Relaxed structures from a DFT study of cleavage through a sheet of V on Mo sites in the (001) plane of MoSi2 (I4/mmm); C11b structure, 2.44 V per nm² or 1 per 4 primitive cells of the plane, neutral cell, cut between atomic planes 1.33 Å apart, with Si outermost on both sides

They can include metastable forms, forms that only their symmetry keeps from distorting, and reference structures, such as a clean host or a free molecule. Many lattices were held, and may come from another functional. Learned potentials proposed many of the starting structures, and made any amorphous part.

A slab (11 Mo, 24 Si and 1 V atoms, net moment 1.6 μB), relaxed in r2SCAN with the first 12 atoms held:
36
Lattice="6.4041 0 0 0 6.4041 0 0 0 22.9" pbc="T T F"
Si 1.602 1.601 10.159
Si 4.804 1.601 10.159
Si 1.602 4.803 10.159
Si 4.804 4.803 10.159
Mo 0.001 0 11.446
Mo 3.203 0 11.446
Mo 0.001 3.202 11.446
Mo 3.203 3.202 11.446
Si 1.602 1.601 12.734
Si 4.804 1.601 12.734
Si 1.602 4.803 12.734
Si 4.804 4.803 12.734
Si 0 0 6.358
Si 3.204 0 6.358
Si 0 3.201 6.358
Si 3.204 3.201 6.358
Mo 1.602 1.601 7.572
Mo 4.804 1.601 7.577
Mo 1.602 4.803 7.571
Mo 4.804 4.803 7.572
Si 0.002 3.203 8.846
Si 3.202 3.203 8.846
Si 0.002 6.403 8.846
Si 3.202 6.403 8.846
Si 3.208 0.005 14.047
Si 6.4 0.005 14.047
Si 3.208 3.196 14.047
Si 6.4 3.196 14.047
Mo 1.602 1.601 15.294
Mo 1.602 4.803 15.336
Mo 4.804 4.803 15.294
V 4.804 1.601 15.376
Si -0.001 0.001 16.515
Si 3.205 0.001 16.515
Si -0.001 3.2 16.515
Si 3.205 3.2 16.515

A periodic cell of the crystal with a sheet of the guest (Mo11VSi24), relaxed in r2SCAN with its height free:
{"group": "C2/m", "cell": {"a": 9.057, "b": 9.057, "c": 11.931, "beta": 100.94}, "sites": [["Mo", "2c", 0, 0, 0.5], ["Mo", "4f", 0.25, 0.25, 0.5], ["Mo", "4i", 0.1666, 0, 0.1668], ["Mo", "4i", 0.1667, 0.5, 0.1667], ["Mo", "8j", 0.0833, 0.25, 0.8332], ["Si", "4i", 0.0551, 0.5, 0.7205], ["Si", "4i", 0.0555, 0, 0.7221], ["Si", "4i", 0.1106, 0.5, 0.9425], ["Si", "4i", 0.1108, 0, 0.9429], ["Si", "4i", 0.2199, 0.5, 0.391], ["Si", "4i", 0.2255, 0, 0.391], ["Si", "8j", 0.0273, 0.2528, 0.609], ["Si", "8j", 0.1392, 0.25, 0.0569], ["Si", "8j", 0.1942, 0.25, 0.2768], ["V", "2d", 0, 0.5, 0.5]]}
